Computed values

DFT-r2SCAN run on Sc3CuGe3 in C2/m finished: states at the Fermi level = 0.46 per eV per atom
DFT-r2SCAN run on GdPt2Si2 in P4/nmm finished: mean Bader basin volume (Gd) = 16.6 Å³, mean Bader basin volume (Pt) = 23.4 Å³, mean Bader basin volume (Si) = 11.6 Å³